Relaxed structures from a DFT study of these cases:
- methoxo(methyl)bis(methylcyclopentadienyl)hafnium adsorbed on α-cristobalite SiO2(101) with 4.9 Cl per nm²
- the reaction Cl* + Hf(MeCp)2Me(OMe) → OMe* + Hf(MeCp)2MeCl (Hf(MeCp)2Me(OMe) = methoxo(methyl)bis(methylcyclopentadienyl)hafnium) on α-cristobalite SiO2(101) with 4.9 Cl per nm²
- the reaction Cl* + Hf(MeCp)2Me(OMe) → Me* + Hf(MeCp)2Cl(OMe) (Hf(MeCp)2Me(OMe) = methoxo(methyl)bis(methylcyclopentadienyl)hafnium) on α-cristobalite SiO2(101) with 4.9 Cl per nm²

They can include metastable forms and reference structures, such as a clean host or a free molecule. Learned potentials proposed many of the starting structures, and made any amorphous part.

A slab (C14Cl8H28HfO57Si32), relaxed in r2SCAN+rVV10 with the first 40 atoms held:
140
Lattice="12.8567 0 0 -2.0524 12.6918 0 0 0 32.5" pbc="T T F"
H 7.08 2.814 6
H 3.353 5.987 6
H -0.375 9.16 6
H 8.755 12.333 6
H 1.73 0.184 6.474
H 10.859 3.357 6.474
H 7.132 6.53 6.474
H 3.405 9.703 6.474
O 5.86 1.102 7.332
O 2.133 4.275 7.332
O 11.262 7.448 7.332
O 7.535 10.621 7.332
Si 6.589 2.542 7.355
Si 2.862 5.715 7.355
Si -0.866 8.888 7.355
Si 8.264 12.061 7.355
Si 2.254 0.294 7.843
O 9.266 0.518 7.774
Si 11.383 3.467 7.843
O 5.539 3.691 7.774
Si 7.656 6.64 7.843
O 1.812 6.864 7.774
Si 3.929 9.813 7.843
O 10.942 10.037 7.774
O 0 2.816 7.898
O 9.129 5.989 7.898
O 5.402 9.162 7.898
O 1.675 12.335 7.898
Si 5.232 0.017 8.345
O 2.383 1.84 8.29
Si 1.505 3.19 8.345
O 11.512 5.013 8.29
Si 10.634 6.363 8.345
O 7.785 8.186 8.29
Si 6.907 9.536 8.345
O 4.058 11.358 8.29
O 7.806 2.577 8.414
O 4.078 5.75 8.414
O 0.351 8.923 8.414
O 9.48 12.096 8.414
Si 9.104 1.718 8.845
Si 5.376 4.892 8.843
Si 1.649 8.065 8.843
Si 10.778 11.238 8.841
O 10.407 2.675 8.866
O 6.68 5.847 8.865
O 2.953 9.02 8.865
O -0.775 12.193 8.866
O 5.252 0.65 9.831
O 1.543 3.831 9.83
O 10.668 6.98 9.837
O 6.941 10.165 9.836
O 8.914 1.113 10.328
O 5.181 4.289 10.325
O 1.454 7.462 10.326
O 10.574 10.638 10.324
Si 4.765 0.404 11.348
O 0.293 2.136 11.346
Si 1.034 3.572 11.339
O 9.431 5.314 11.431
Si 10.173 6.744 11.352
O 5.71 8.484 11.397
Si 6.441 9.922 11.352
O 1.987 11.657 11.412
O 9.141 7.918 11.749
O 11.042 0.617 11.827
Si 9.565 1.274 11.8
O 3.721 1.558 11.777
O 7.312 3.794 11.81
Si 5.84 4.458 11.791
O -0.006 4.727 11.775
O 3.593 6.97 11.803
Si 2.118 7.629 11.79
O -0.138 10.142 11.784
Si -1.608 10.807 11.782
O 5.404 11.08 11.777
O 9.717 2.834 12.194
O 5.996 6.015 12.188
O 2.262 9.185 12.192
O -1.456 12.366 12.179
O 6.028 0.492 12.345
Si 12.539 0.994 12.302
Si 8.796 4.146 12.34
Si 5.078 7.331 12.325
Si 1.342 10.501 12.329
O 2.272 3.624 12.374
O 11.426 6.822 12.366
O 7.691 9.983 12.376
Si 3.565 2.773 12.832
O 4.876 3.708 12.841
Si -0.155 5.948 12.829
O 1.169 6.864 12.842
Si 8.981 9.121 12.816
O 10.29 10.062 12.844
Si 5.232 12.295 12.836
O 8.613 0.518 12.852
Cl 12.539 1.64 14.218
Cl 8.727 4.705 14.284
Cl 5.02 7.932 14.255
Cl 1.233 11.082 14.259
Cl 3.314 2.085 14.712
Cl -0.44 5.266 14.702
Cl 8.743 8.379 14.677
Cl 4.877 11.608 14.688
H 8.585 11.716 14.825
H 10.814 10.84 15.357
H 9.97 1.522 15.546
C 8.085 11.999 15.739
C 9.765 0.621 16.108
H 1.426 0.253 16.236
C 11.06 11.055 16.386
H 11.216 3.253 16.702
H 7.753 10.053 16.776
C 7.64 11.125 16.762
C -1.029 12.151 16.848
H 0.119 3.304 16.926
C 9.112 0.576 17.358
C 12.03 3.014 17.402
H 10.113 9.371 17.496
C 10.699 10.277 17.511
O 12.039 1.67 17.737
Hf 9.491 12.498 17.724
H 9.036 2.671 17.81
C 7.02 11.909 17.759
H 7.476 1.852 17.885
C 8.544 1.742 18.098
H 11.899 3.633 18.298
C -0.918 12.066 18.256
H 1.816 1.344 18.741
C -1.624 10.905 18.659
H 6.597 11.542 18.681
C 1.865 0.33 19.14
H 2.918 0.052 19.228
H 8.651 1.623 19.177
H 11.119 10.567 19.677
C 8.997 12.369 19.921
H 1.442 0.343 20.146
H 10.237 0.363 20.184
H 8.695 11.371 20.257
H 9.866 12.659 20.52

A slab (C14Cl8H28HfO57Si32), relaxed in r2SCAN+rVV10 with the first 40 atoms held:
140
Lattice="12.8567 0 0 -2.0524 12.6918 0 0 0 32.5" pbc="T T F"
H 7.08 2.814 6
H 3.353 5.987 6
H -0.375 9.16 6
H 8.755 12.333 6
H 1.73 0.184 6.474
H 10.859 3.357 6.474
H 7.132 6.53 6.474
H 3.405 9.703 6.474
O 5.86 1.102 7.332
O 2.133 4.275 7.332
O 11.262 7.448 7.332
O 7.535 10.621 7.332
Si 6.589 2.542 7.355
Si 2.862 5.715 7.355
Si -0.866 8.888 7.355
Si 8.264 12.061 7.355
Si 2.254 0.294 7.843
O 9.266 0.518 7.774
Si 11.383 3.467 7.843
O 5.539 3.691 7.774
Si 7.656 6.64 7.843
O 1.812 6.864 7.774
Si 3.929 9.813 7.843
O 10.942 10.037 7.774
O 0 2.816 7.898
O 9.129 5.989 7.898
O 5.402 9.162 7.898
O 1.675 12.335 7.898
Si 5.232 0.017 8.345
O 2.383 1.84 8.29
Si 1.505 3.19 8.345
O 11.512 5.013 8.29
Si 10.634 6.363 8.345
O 7.785 8.186 8.29
Si 6.907 9.536 8.345
O 4.058 11.358 8.29
O 7.806 2.577 8.414
O 4.078 5.75 8.414
O 0.351 8.923 8.414
O 9.48 12.096 8.414
Si 9.104 1.718 8.844
Si 5.376 4.892 8.842
Si 1.648 8.064 8.845
Si 10.778 11.238 8.843
O 10.407 2.674 8.865
O 6.679 5.847 8.866
O 2.953 9.02 8.866
O -0.775 12.193 8.865
O 5.269 0.64 9.835
O 1.539 3.818 9.836
O 10.658 6.996 9.831
O 6.945 10.172 9.833
O 8.909 1.113 10.324
O 5.176 4.29 10.324
O 1.449 7.462 10.327
O 10.582 10.633 10.324
Si 4.774 0.386 11.348
Si 10.175 6.742 11.349
Si 6.443 9.91 11.343
O 0.315 2.126 11.392
Si 1.043 3.565 11.35
O 9.454 5.301 11.407
O 5.712 8.47 11.363
O 1.99 11.64 11.4
O 11.049 0.617 11.798
Si 9.574 1.276 11.789
O 3.734 1.548 11.765
O 7.324 3.795 11.782
Si 5.85 4.452 11.783
O 0.001 4.717 11.781
O 3.59 6.96 11.796
Si 2.113 7.615 11.794
O 9.129 7.891 11.785
O -0.137 10.134 11.799
Si -1.611 10.796 11.788
O 5.4 11.061 11.779
O 9.72 2.831 12.192
O 5.994 6.008 12.19
O 2.258 9.17 12.206
O -1.458 12.352 12.19
Si 12.533 0.977 12.323
Si 8.805 4.149 12.327
O 11.44 6.827 12.346
Si 5.078 7.327 12.303
Si 1.346 10.492 12.328
O 6.024 0.459 12.367
O 2.296 3.629 12.37
O 7.687 9.968 12.371
O 8.625 0.51 12.839
Si 3.581 2.763 12.819
O 4.896 3.694 12.839
Si -0.161 5.936 12.834
O 1.174 6.842 12.849
Si 8.974 9.112 12.834
O 10.29 10.041 12.841
Si 5.251 12.282 12.831
Cl 12.472 1.583 14.25
Cl 5.024 7.958 14.223
Cl 8.705 4.736 14.255
Cl 1.274 11.101 14.254
Cl 3.327 2.054 14.69
Cl -0.495 5.257 14.695
Cl 8.714 8.431 14.715
Cl 4.975 11.598 14.706
H 2.785 5.392 15.225
H 2.376 8.057 15.204
H 5.297 4.595 15.349
H 0.821 8.245 16.01
H 6.763 6.712 16.104
C 1.883 8.038 16.176
C 5.694 4.774 16.337
C 2.506 5.513 16.263
C 6.482 5.88 16.733
H 2.291 8.851 16.779
C 2.054 6.721 16.852
H 6.178 8.918 16.902
H 4.667 9.842 16.996
H 2.672 3.444 17.087
C 2.425 4.482 17.239
H 5.011 2.992 17.491
C 5.545 3.928 17.464
C 5.289 9.105 17.52
O 4.571 7.943 17.761
Hf 4.278 6.041 17.947
C 6.813 5.738 18.1
C 1.773 6.445 18.206
C 1.991 5.063 18.443
C 6.225 4.529 18.547
H 5.621 9.557 18.463
H 7.51 7.705 18.616
H 8.72 6.435 18.772
C 7.66 6.665 18.908
H 1.459 7.172 18.94
H 1.86 4.556 19.386
H 6.284 4.143 19.553
H 7.44 6.577 19.972
C 4.254 6.012 20.201
H 4.103 5.025 20.65
H 5.196 6.402 20.6
H 3.453 6.659 20.571

A slab (C14Cl8H28HfO57Si32), relaxed in r2SCAN+rVV10 with the first 40 atoms held:
140
Lattice="12.8567 0 0 -2.0524 12.6918 0 0 0 32.5" pbc="T T F"
H 7.08 2.814 6
H 3.353 5.987 6
H -0.375 9.16 6
H 8.755 12.333 6
H 1.73 0.184 6.474
H 10.859 3.357 6.474
H 7.132 6.53 6.474
H 3.405 9.703 6.474
O 5.86 1.102 7.332
O 2.133 4.275 7.332
O 11.262 7.448 7.332
O 7.535 10.621 7.332
Si 6.589 2.542 7.355
Si 2.862 5.715 7.355
Si -0.866 8.888 7.355
Si 8.264 12.061 7.355
Si 2.254 0.294 7.843
O 9.266 0.518 7.774
Si 11.383 3.467 7.843
O 5.539 3.691 7.774
Si 7.656 6.64 7.843
O 1.812 6.864 7.774
Si 3.929 9.813 7.843
O 10.942 10.037 7.774
O 0 2.816 7.898
O 9.129 5.989 7.898
O 5.402 9.162 7.898
O 1.675 12.335 7.898
Si 5.232 0.017 8.345
O 2.383 1.84 8.29
Si 1.505 3.19 8.345
O 11.512 5.013 8.29
Si 10.634 6.363 8.345
O 7.785 8.186 8.29
Si 6.907 9.536 8.345
O 4.058 11.358 8.29
O 7.806 2.577 8.414
O 4.078 5.75 8.414
O 0.351 8.923 8.414
O 9.48 12.096 8.414
Si 9.105 1.719 8.845
Si 5.376 4.892 8.842
Si 1.649 8.064 8.843
Si 10.778 11.238 8.843
O 10.406 2.676 8.866
O 6.68 5.847 8.866
O 2.953 9.02 8.866
O -0.774 12.192 8.865
O 5.252 0.648 9.832
O 1.544 3.834 9.83
O 10.66 6.983 9.838
O 6.945 10.159 9.837
O 8.922 1.115 10.329
O 5.175 4.287 10.322
O 1.449 7.462 10.325
O 10.578 10.635 10.325
Si 4.754 0.395 11.345
O 0.301 2.123 11.329
Si 1.034 3.561 11.337
Si 6.441 9.91 11.348
O 9.427 5.309 11.422
Si 10.168 6.74 11.354
O 5.711 8.473 11.399
O 1.982 11.644 11.402
O 11.05 0.622 11.834
Si 9.576 1.276 11.8
O 3.712 1.545 11.779
O 7.309 3.785 11.798
Si 5.836 4.448 11.787
O -0.009 4.712 11.78
O 3.588 6.963 11.798
Si 2.112 7.62 11.79
O 9.134 7.907 11.773
O -0.144 10.134 11.799
Si -1.613 10.806 11.788
O 5.394 11.067 11.758
O 9.711 2.834 12.203
O 5.99 6.004 12.19
O 2.257 9.176 12.198
O -1.453 12.362 12.179
O 6.015 0.475 12.348
Si 12.549 0.997 12.312
Si 8.789 4.146 12.335
Si 5.072 7.32 12.323
Si 1.34 10.493 12.327
O 2.273 3.616 12.374
O 11.423 6.808 12.366
O 7.683 9.981 12.38
O 8.607 0.509 12.835
Si 3.562 2.762 12.835
O 4.878 3.693 12.836
Si -0.158 5.933 12.831
O 1.165 6.852 12.841
Si 8.976 9.122 12.828
O 10.287 10.055 12.845
Si 5.231 12.287 12.807
Cl 12.574 1.667 14.208
Cl 8.698 4.723 14.272
Cl 5.003 7.915 14.256
Cl 1.262 11.092 14.257
Cl 3.325 2.076 14.715
Cl -0.444 5.261 14.71
Cl 8.71 8.417 14.701
Cl 4.916 11.591 14.672
H 7.938 11.371 15.062
H 8.917 1.117 15.375
C 8.279 12.131 15.749
C 9.773 0.73 15.907
H 6.404 9.562 16.381
H 7.133 1.842 16.534
H 10.477 3.533 16.579
C 9.372 12.024 16.646
H 10.022 11.17 16.758
C 10.495 1.42 16.905
H 5.819 0.782 17.08
H 3.944 10.561 17.072
C 11.514 0.546 17.361
C 6.731 1.301 17.403
C 10.247 2.817 17.372
C 6.594 9.791 17.419
H 8.77 9.341 17.64
H 9.204 2.971 17.658
O 7.652 0.404 17.926
Hf 7.27 12.127 18.023
H 12.229 0.777 18.136
C 7.843 9.661 18.088
C 4.161 10.389 18.126
H 6.449 2.041 18.16
H 10.87 3.058 18.233
H 3.604 9.5 18.436
C 5.621 10.199 18.367
H 3.779 11.24 18.692
C 7.657 10.049 19.425
C 6.288 10.39 19.593
H 10.136 1.43 19.865
C 10.05 0.342 19.954
H 8.417 10.097 20.189
H 8.97 12.663 20.292
H 5.832 10.748 20.504
H 9.334 0.138 20.756

A slab (C14Cl8H28HfO57Si32), relaxed in r2SCAN+rVV10 with the first 40 atoms held:
140
Lattice="12.8567 0 0 -2.0524 12.6918 0 0 0 32.5" pbc="T T F"
H 7.08 2.814 6
H 3.353 5.987 6
H -0.375 9.16 6
H 8.755 12.333 6
H 1.73 0.184 6.474
H 10.859 3.357 6.474
H 7.132 6.53 6.474
H 3.405 9.703 6.474
O 5.86 1.102 7.332
O 2.133 4.275 7.332
O 11.262 7.448 7.332
O 7.535 10.621 7.332
Si 6.589 2.542 7.355
Si 2.862 5.715 7.355
Si -0.866 8.888 7.355
Si 8.264 12.061 7.355
Si 2.254 0.294 7.843
O 9.266 0.518 7.774
Si 11.383 3.467 7.843
O 5.539 3.691 7.774
Si 7.656 6.64 7.843
O 1.812 6.864 7.774
Si 3.929 9.813 7.843
O 10.942 10.037 7.774
O 0 2.816 7.898
O 9.129 5.989 7.898
O 5.402 9.162 7.898
O 1.675 12.335 7.898
Si 5.232 0.017 8.345
O 2.383 1.84 8.29
Si 1.505 3.19 8.345
O 11.512 5.013 8.29
Si 10.634 6.363 8.345
O 7.785 8.186 8.29
Si 6.907 9.536 8.345
O 4.058 11.358 8.29
O 7.806 2.577 8.414
O 4.078 5.75 8.414
O 0.351 8.923 8.414
O 9.48 12.096 8.414
Si 9.104 1.719 8.844
Si 5.376 4.892 8.843
Si 1.649 8.065 8.845
Si 10.777 11.237 8.842
O 10.408 2.674 8.865
O 6.679 5.848 8.865
O 2.953 9.02 8.865
O -0.775 12.191 8.866
O 5.264 0.661 9.83
O 1.553 3.803 9.835
O 10.674 6.988 9.839
O 6.932 10.164 9.834
O 8.907 1.118 10.326
O 5.182 4.293 10.325
O 1.448 7.481 10.334
O 10.568 10.626 10.32
Si 4.764 0.398 11.341
Si 1.043 3.578 11.346
O 0.295 2.151 11.433
O 9.436 5.312 11.399
Si 10.182 6.742 11.357
O 5.722 8.485 11.429
Si 6.447 9.924 11.352
O 1.99 11.645 11.353
O 0.015 4.762 11.709
O 11.041 0.621 11.804
Si 9.569 1.285 11.792
O 3.718 1.544 11.788
O 7.32 3.802 11.802
Si 5.844 4.457 11.79
O 3.585 6.985 11.798
Si 2.106 7.635 11.803
O 9.147 7.909 11.777
O -0.139 10.136 11.776
Si -1.612 10.799 11.777
O 5.406 11.079 11.776
O 9.721 2.842 12.191
O 5.983 6.013 12.199
O 2.25 9.19 12.226
O -1.458 12.358 12.16
Si 12.526 0.974 12.333
Si 8.805 4.159 12.327
Si 5.067 7.33 12.337
O 7.714 10.009 12.349
Si 1.34 10.516 12.3
O 6.01 0.46 12.365
O 2.294 3.647 12.365
O 11.42 6.8 12.392
O 8.611 0.533 12.845
Si 3.569 2.775 12.831
O 4.895 3.689 12.837
Si -0.148 5.924 12.827
Si 8.98 9.13 12.821
Si 5.243 12.296 12.831
O 1.162 6.864 12.853
O 10.307 10.047 12.853
Cl 1.242 11.208 14.199
Cl 12.463 1.486 14.286
Cl 8.741 4.761 14.257
Cl 4.972 7.909 14.275
Cl -0.387 5.084 14.633
Cl 3.296 2.12 14.716
Cl 8.657 8.451 14.693
Cl 4.966 11.599 14.702
H -1.151 8.867 14.953
H 1.492 8.694 15.41
C -0.676 8.314 15.751
H 10.705 11.101 15.856
C 0.716 8.208 15.982
H 2.018 0.111 16.234
H 2.987 10.061 16.604
C 11.523 7.542 16.743
H 10.46 7.388 16.832
C 10.801 11.037 16.931
H 2.68 11.779 16.917
H 2.795 6.35 17.027
C 0.93 7.396 17.117
C 1.683 0.292 17.255
H 1.144 1.244 17.257
C 2.634 10.776 17.361
H 9.369 9.414 17.475
C -0.344 6.989 17.584
C 2.254 7.022 17.699
C -1.245 11.879 17.735
C 10.087 10.155 17.787
O 1.347 10.484 17.787
H 2.563 0.401 17.889
H 2.886 7.896 17.868
Hf -0.318 9.509 17.896
H 3.331 10.75 18.206
H -0.519 6.366 18.448
H 2.131 6.509 18.653
C 10.498 10.408 19.107
C -1.413 11.466 19.073
H -0.889 11.875 19.924
H 0.914 8.131 20.036
C -0.008 8.72 19.984
H 10.167 9.885 19.99
H -0.814 8.088 20.369
H 0.103 9.557 20.681

A slab (C14Cl8H28HfO57Si32), relaxed in r2SCAN+rVV10 with the first 40 atoms held:
140
Lattice="12.8567 0 0 -2.0524 12.6918 0 0 0 32.5" pbc="T T F"
H 7.08 2.814 6
H 3.353 5.987 6
H -0.375 9.16 6
H 8.755 12.333 6
H 1.73 0.184 6.474
H 10.859 3.357 6.474
H 7.132 6.53 6.474
H 3.405 9.703 6.474
O 5.86 1.102 7.332
O 2.133 4.275 7.332
O 11.262 7.448 7.332
O 7.535 10.621 7.332
Si 6.589 2.542 7.355
Si 2.862 5.715 7.355
Si -0.866 8.888 7.355
Si 8.264 12.061 7.355
Si 2.254 0.294 7.843
O 9.266 0.518 7.774
Si 11.383 3.467 7.843
O 5.539 3.691 7.774
Si 7.656 6.64 7.843
O 1.812 6.864 7.774
Si 3.929 9.813 7.843
O 10.942 10.037 7.774
O 0 2.816 7.898
O 9.129 5.989 7.898
O 5.402 9.162 7.898
O 1.675 12.335 7.898
Si 5.232 0.017 8.345
O 2.383 1.84 8.29
Si 1.505 3.19 8.345
O 11.512 5.013 8.29
Si 10.634 6.363 8.345
O 7.785 8.186 8.29
Si 6.907 9.536 8.345
O 4.058 11.358 8.29
O 7.806 2.577 8.414
O 4.078 5.75 8.414
O 0.351 8.923 8.414
O 9.48 12.096 8.414
Si 9.103 1.718 8.843
Si 5.376 4.892 8.843
Si 1.649 8.065 8.842
Si 10.778 11.238 8.844
O 10.408 2.674 8.866
O 6.679 5.848 8.866
O 2.952 9.02 8.866
O -0.775 12.194 8.866
O 5.272 0.659 9.83
O 1.534 3.81 9.838
O 10.668 6.991 9.835
O 6.932 10.166 9.833
O 8.908 1.114 10.324
O 5.181 4.287 10.323
O 1.448 7.459 10.322
O 10.585 10.637 10.327
Si 4.769 0.39 11.338
O 1.983 11.643 11.341
O 0.315 2.124 11.419
Si 1.047 3.562 11.355
O 9.454 5.293 11.395
Si 10.175 6.737 11.351
O 5.722 8.469 11.403
Si 6.447 9.909 11.35
O 11.044 0.613 11.802
Si 9.568 1.272 11.791
O 3.725 1.537 11.781
O 7.326 3.791 11.79
Si 5.85 4.446 11.786
O 0.011 4.723 11.777
O 3.593 6.961 11.784
Si 2.121 7.625 11.782
O 9.126 7.883 11.779
O -0.134 10.135 11.806
Si -1.614 10.785 11.797
O 5.4 11.057 11.786
O 9.722 2.827 12.196
O 5.993 6.001 12.194
O 2.274 9.183 12.176
O -1.47 12.34 12.215
Si 12.525 0.968 12.334
Si 8.809 4.147 12.322
Si 5.075 7.317 12.322
Si 1.36 10.503 12.293
O 6.01 0.442 12.368
O 2.305 3.635 12.363
O 11.428 6.807 12.367
O 7.707 9.987 12.353
O 8.613 0.514 12.841
Si 3.58 2.762 12.83
O 4.905 3.676 12.837
Si -0.146 5.943 12.828
O 1.17 6.873 12.842
Si 8.968 9.101 12.837
O 10.298 10.01 12.841
Si 5.244 12.278 12.836
Cl 1.339 11.149 14.208
Cl 12.445 1.565 14.269
Cl 8.737 4.75 14.25
Cl 4.981 7.909 14.252
Cl 3.301 2.093 14.71
Cl -0.408 5.251 14.702
Cl 8.64 8.412 14.695
Cl 4.974 11.599 14.716
H -1.457 11.456 15.247
H -0.549 8.928 15.265
H 1.562 8.159 15.837
C -1.211 9.37 15.997
C -1.673 10.708 15.994
H 2.961 9.217 16.102
H 1.488 0.708 16.616
C 2.157 8.669 16.61
H 1.98 12.521 16.664
H 10.743 6.63 16.882
C 11.135 8.716 17.138
C 10.357 10.88 17.132
H 2.616 7.9 17.243
H -0.465 6.99 17.389
O 1.383 9.525 17.376
H 9.847 11.789 17.413
C 2.018 0.339 17.481
C 11.349 7.288 17.513
C 1.306 12.575 17.507
C 10.34 9.66 17.839
Hf -0.141 10.562 17.946
H 11.066 7.106 18.55
H 3.403 11.029 18.513
C 1.498 0.222 18.79
H 9.822 9.467 18.767
C 1.622 12.174 18.827
H 0.499 0.481 19.105
C 2.933 11.632 19.291
C 0.465 12.381 19.613
H 3.62 12.441 19.553
H -0.583 8.51 19.858
C -0.359 9.575 19.962
H 2.811 11.003 20.174
H 0.585 9.652 20.512
H -1.137 10.009 20.599
H 0.377 12.162 20.666

A slab (C14Cl8H28HfO57Si32), relaxed in r2SCAN+rVV10 with the first 40 atoms held:
140
Lattice="12.8567 0 0 -2.0524 12.6918 0 0 0 32.5" pbc="T T F"
H 7.08 2.814 6
H 3.353 5.987 6
H -0.375 9.16 6
H 8.755 12.333 6
H 1.73 0.184 6.474
H 10.859 3.357 6.474
H 7.132 6.53 6.474
H 3.405 9.703 6.474
O 5.86 1.102 7.332
O 2.133 4.275 7.332
O 11.262 7.448 7.332
O 7.535 10.621 7.332
Si 6.589 2.542 7.355
Si 2.862 5.715 7.355
Si -0.866 8.888 7.355
Si 8.264 12.061 7.355
Si 2.254 0.294 7.843
O 9.266 0.518 7.774
Si 11.383 3.467 7.843
O 5.539 3.691 7.774
Si 7.656 6.64 7.843
O 1.812 6.864 7.774
Si 3.929 9.813 7.843
O 10.942 10.037 7.774
O 0 2.816 7.898
O 9.129 5.989 7.898
O 5.402 9.162 7.898
O 1.675 12.335 7.898
Si 5.232 0.017 8.345
O 2.383 1.84 8.29
Si 1.505 3.19 8.345
O 11.512 5.013 8.29
Si 10.634 6.363 8.345
O 7.785 8.186 8.29
Si 6.907 9.536 8.345
O 4.058 11.358 8.29
O 7.806 2.577 8.414
O 4.078 5.75 8.414
O 0.351 8.923 8.414
O 9.48 12.096 8.414
Si 9.104 1.719 8.843
Si 5.376 4.892 8.845
Si 1.649 8.064 8.843
Si 10.778 11.238 8.843
O 10.407 2.675 8.866
O 6.68 5.847 8.865
O 2.952 9.019 8.866
O -0.775 12.193 8.865
O 5.278 0.634 9.833
O 1.541 3.817 9.837
O 10.659 6.989 9.834
O 6.938 10.178 9.83
O 8.907 1.119 10.326
O 5.173 4.306 10.332
O 1.452 7.456 10.325
O 10.581 10.637 10.324
Si 4.767 0.405 11.344
Si 6.439 9.915 11.342
O 0.303 2.144 11.404
Si 1.049 3.574 11.355
O 9.449 5.311 11.432
Si 10.173 6.75 11.352
O 5.721 8.467 11.354
O 1.973 11.667 11.425
O 3.734 1.583 11.714
O 11.045 0.626 11.802
Si 9.569 1.279 11.792
O 7.313 3.806 11.791
Si 5.833 4.454 11.8
O 0.014 4.741 11.775
O 3.592 6.97 11.808
Si 2.118 7.63 11.788
O 9.132 7.908 11.773
O -0.14 10.142 11.799
Si -1.612 10.807 11.788
O 5.39 11.058 11.787
O 9.707 2.835 12.204
O 5.98 6.009 12.226
O 2.268 9.189 12.174
O -1.46 12.364 12.186
Si 12.529 0.987 12.328
Si 8.792 4.153 12.336
Si 5.08 7.341 12.311
Si 1.342 10.498 12.333
O 6.02 0.474 12.361
O 2.293 3.636 12.382
O 11.438 6.838 12.352
O 7.685 9.979 12.366
O 8.619 0.509 12.838
Si 3.573 2.752 12.825
O 4.893 3.679 12.849
Si -0.152 5.959 12.823
Si 8.974 9.124 12.827
O 10.287 10.055 12.841
Si 5.239 12.289 12.829
O 1.173 6.877 12.856
Cl 5.033 8.031 14.214
Cl 12.461 1.581 14.259
Cl 8.688 4.731 14.275
Cl 1.27 11.029 14.28
Cl 3.307 1.928 14.634
Cl -0.477 5.271 14.692
Cl 8.709 8.428 14.699
Cl 4.948 11.628 14.711
H 2.614 5.875 15.013
H 5.249 5.393 15.272
C 3.077 5.234 15.749
C 4.462 4.972 15.88
H 2.561 8.454 15.901
H 6.996 6.567 16.431
H 6.228 2.649 16.833
C 2.407 4.506 16.765
H 4.946 9.573 16.84
H 1.343 4.482 16.939
C 4.659 4.094 16.969
C 2.478 8.247 16.959
H 0.711 6.891 17.065
H 7.11 8.136 17.248
H 6.773 4.253 17.316
C 5.964 3.531 17.425
C 6.849 7.08 17.392
C 3.383 3.814 17.514
C 1.488 7.436 17.577
O 5.545 6.953 17.845
C 4.424 9.763 17.779
H 4.061 10.795 17.756
Hf 3.732 6.296 17.901
C 3.293 8.811 17.974
H 7.553 6.655 18.117
H 3.196 3.182 18.369
H 5.921 3.225 18.471
H 5.151 9.678 18.587
C 1.73 7.442 18.961
C 2.848 8.286 19.203
H 1.178 6.895 19.71
H 4.628 4.64 20.015
C 3.842 5.401 19.966
H 3.293 8.485 20.166
H 2.917 4.926 20.309
H 4.095 6.174 20.699

A slab (CCl7H11O57Si32), relaxed in r2SCAN+rVV10 with the first 40 atoms held:
108
Lattice="12.8567 0 0 -2.0524 12.6918 0 0 0 32.5" pbc="T T F"
H 7.08 2.814 6
H 3.353 5.987 6
H -0.375 9.16 6
H 8.755 12.333 6
H 1.73 0.184 6.474
H 10.859 3.357 6.474
H 7.132 6.53 6.474
H 3.405 9.703 6.474
O 5.86 1.102 7.332
O 2.133 4.275 7.332
O 11.262 7.448 7.332
O 7.535 10.621 7.332
Si 6.589 2.542 7.355
Si 2.862 5.715 7.355
Si -0.866 8.888 7.355
Si 8.264 12.061 7.355
Si 2.254 0.295 7.843
O 9.267 0.518 7.774
Si 11.383 3.467 7.843
O 5.539 3.691 7.774
Si 7.656 6.64 7.843
O 1.812 6.864 7.774
Si 3.929 9.813 7.843
O 10.941 10.037 7.774
O 0 2.816 7.898
O 9.129 5.989 7.898
O 5.402 9.162 7.898
O 1.675 12.335 7.898
Si 5.232 0.017 8.345
O 2.383 1.84 8.29
Si 1.505 3.19 8.345
O 11.512 5.013 8.29
Si 10.634 6.363 8.345
O 7.785 8.186 8.29
Si 6.907 9.536 8.345
O 4.058 11.358 8.29
O 7.806 2.577 8.414
O 4.078 5.75 8.414
O 0.351 8.923 8.414
O 9.481 12.096 8.414
Si 9.103 1.719 8.842
Si 5.377 4.892 8.843
Si 1.648 8.064 8.845
Si 10.779 11.238 8.842
O 10.407 2.674 8.865
O 6.679 5.848 8.865
O 2.952 9.02 8.865
O -0.774 12.192 8.866
O 5.261 0.642 9.837
O 1.548 3.82 9.831
O 10.664 7 9.83
O 6.936 10.162 9.837
O 8.903 1.113 10.322
O 5.19 4.288 10.326
O 1.446 7.461 10.326
O 10.578 10.643 10.327
Si 1.035 3.571 11.34
Si 10.172 6.751 11.346
Si 6.433 9.918 11.349
Si 4.767 0.398 11.353
O 0.311 2.128 11.374
O 9.432 5.316 11.387
O 5.689 8.487 11.402
O 1.987 11.651 11.413
O -0.009 4.725 11.746
O 11.043 0.621 11.797
Si 9.571 1.283 11.784
O 3.727 1.556 11.775
O 7.317 3.805 11.83
Si 5.841 4.46 11.795
O 3.573 6.961 11.809
Si 2.094 7.616 11.8
O 9.123 7.905 11.769
O -0.143 10.147 11.802
Si -1.617 10.808 11.792
O 5.402 11.083 11.773
O 9.723 2.842 12.173
O 5.983 6.019 12.191
O 2.252 9.175 12.199
O -1.469 12.362 12.203
Si 12.527 0.992 12.316
Si 8.814 4.161 12.32
Si 5.056 7.329 12.324
Si 1.342 10.495 12.329
O 6.02 0.475 12.369
O 2.282 3.635 12.366
O 11.417 6.823 12.363
O 7.683 9.982 12.371
O 8.62 0.532 12.844
Si 3.565 2.775 12.827
O 4.882 3.703 12.843
Si -0.176 5.916 12.828
Si 8.969 9.12 12.823
O 10.286 10.046 12.843
Si 5.248 12.299 12.829
O 1.141 6.861 12.851
Cl 12.456 1.632 14.233
Cl 8.797 4.757 14.256
O -0.422 5.257 14.268
Cl 4.994 7.927 14.257
Cl 1.268 11.086 14.264
Cl 3.296 2.081 14.702
Cl 8.696 8.427 14.701
Cl 4.973 11.606 14.702
H 11.241 6.587 15.335
C -0.71 5.989 15.458
H 0.126 6.641 15.721
H 11.991 5.266 16.256
